Computed values

With MACE-MPA-0+D3(BJ) (machine-learned potential), we obtain for ZnSc4As4S [R3m, rhombohedral] (-1% uniaxial strain parallel to [11-20]) an energy relative to the unstrained cell of -0.079 meV/atom and a uniaxial stress, positive in tension of -0.093 GPa.

With r²SCAN, we obtain for W3MoO12 [I4mm] (+2% biaxial strain in the (110) plane) an energy relative to the unstrained cell of 7.002 meV/atom and a mean in-plane stress, positive in tension of 4.150 GPa.

Calculations on In3Ga3NP4As [P1, triclinic] ((010) in-plane biaxial strain of +0.75%) with r2SCAN+D4 yield an energy relative to the unstrained cell of 1.183 meV/atom and a mean in-plane stress, positive in tension of 1.186 GPa.

Calculations on ZrTiS4 [P2/m, monoclinic] ((100) in-plane biaxial strain of -3%) with LDA yield an energy relative to the unstrained cell of 19.62 meV/atom and a mean in-plane stress, positive in tension of -5.214 GPa.

Calculations on SbGa3Se4Te2 [Cm, monoclinic] (ε = +1.6% along [100], all other strain components zero) with PBEsol yield an energy relative to the unstrained cell of 1.049 meV/atom and a uniaxial stress, positive in tension of 0.818 GPa.

With PBEsol, we obtain for ScGa2AlN4 [Pm, monoclinic] (shear strain of +6.75% between the [100] and [010] directions) an energy relative to the unstrained cell of 12.83 meV/atom and a shear stress of 5.115 GPa.

With PET-OMat-S (machine-learned potential), we obtain for CaNbVO6 [Cm, monoclinic] (shear strain of +3% between the [010] and [100] directions) an energy relative to the unstrained cell of 1.754 meV/atom and a shear stress of 1.379 GPa.

Calculations on a 2D sheet of GaB3N2P2 (in-plane uniaxial ε = +2%, ⊥ shortest lattice translation) with r²SCAN yield an energy relative to the unstrained cell of 4.798 meV/atom and a uniaxial stress, positive in tension of 3.845 N/m.

With PET-MAD-S 1.6 (machine-learned potential), we obtain for Mo15Sn2Se19 [R-3c] (-2% biaxial strain in the (0001) plane) an energy relative to the unstrained cell of 2.780 meV/atom and a mean in-plane stress, positive in tension of -0.994 GPa.

Calculations on Sr2SnO4 [P42/ncm, tetragonal] ((001) in-plane biaxial strain of +2.4%) with rigid-ion Morse (force field) (remark: doubtful) yield an energy relative to the unstrained cell of 10.01 meV/atom and a mean in-plane stress, positive in tension of 4.098 GPa.

With GAM, we obtain for In2AlN2As [P3m1, trigonal] ((0001) in-plane biaxial strain of -1%) (remark: doubtful) an energy relative to the unstrained cell of 1.892 meV/atom.

With r2SCAN+D3(BJ), we obtain for Nb2ZrSeTe5 [P3m1, trigonal] ((0001) in-plane biaxial strain of +2.4%) (remark: doubtful) an energy relative to the unstrained cell of 10.03 meV/atom.

Calculations on open-framework Si (Si24) [Cmcm] (+1.12% shear strain between [010] and [100]) with SCC-DFTB (tight binding) yield an energy relative to the unstrained cell of 0.443 meV/atom and a shear stress of 0.575 GPa.

With rigid-ion Morse (force field), we obtain for CaGeO3 wollastonite [P-1] (+2.4% biaxial strain in the (001) plane) an energy relative to the unstrained cell of 7.890 meV/atom and a mean in-plane stress, positive in tension of 3.545 GPa.

With vdW-DF3-opt1, we obtain for Sc2CI2 [P-3m1] (-1% biaxial strain in the (0001) plane) an energy relative to the unstrained cell of 2.340 meV/atom and a mean in-plane stress, positive in tension of -1.601 GPa.

Calculations on In2Ga2GeO8 [C2/m] (-3% biaxial strain in the (001) plane) with r²SCAN yield an energy relative to the unstrained cell of 19.88 meV/atom and a mean in-plane stress, positive in tension of -7.927 GPa.

Calculations on delafossite CuInO2 [R-3m, rhombohedral] (-1.5% uniaxial strain parallel to [1-100]) with r²SCAN yield an energy relative to the unstrained cell of 1.482 meV/atom and a uniaxial stress, positive in tension of -2.102 GPa.

Calculations on 27H-SiC [P3m1, trigonal] (-0.5% uniaxial strain parallel to [11-20]) with r2SCAN+D4 yield an energy relative to the unstrained cell of 0.406 meV/atom and a uniaxial stress, positive in tension of -2.542 GPa.

With PET-OMat-S+D3(BJ) (machine-learned potential), we obtain for Na2H11PO8 [Pmn21, orthorhombic] (-1.5% uniaxial strain parallel to [100]) an energy relative to the unstrained cell of 0.271 meV/atom and a uniaxial stress, positive in tension of -0.648 GPa.

With SevenNet-l3i5 (machine-learned potential), we obtain for ZrCo5 [F-43m, cubic] (-1.2% uniaxial strain parallel to [111]) an energy relative to the unstrained cell of 1.021 meV/atom and a uniaxial stress, positive in tension of -2.163 GPa.

With Stillinger-Weber (force field), we obtain for Hg3S2Se [P63mc, hexagonal] ((0001)-plane biaxial strain: +3%, cell clamped out of plane) an energy relative to the unstrained cell of 20.02 meV/atom and a mean in-plane stress, positive in tension of 3.888 GPa.

Calculations on SrMg4O5 [C2/m, monoclinic] ((001) in-plane biaxial strain of +1.5%) with PET-OMat-S (machine-learned potential) yield an energy relative to the unstrained cell of 3.209 meV/atom and a mean in-plane stress, positive in tension of 2.881 GPa.

With CHGNet 0.3.0 (machine-learned potential), we obtain for FeSi5 [I4/mcm, tetragonal] ((001) in-plane biaxial strain of -1%) an energy relative to the unstrained cell of 1.252 meV/atom and a mean in-plane stress, positive in tension of -1.407 GPa.

Calculations on Li14P2N6O3 [P-3, trigonal] ((0001) in-plane biaxial strain of -1.2%) with PET-OMat-S (machine-learned potential) yield an energy relative to the unstrained cell of 1.533 meV/atom and a mean in-plane stress, positive in tension of -2.358 GPa.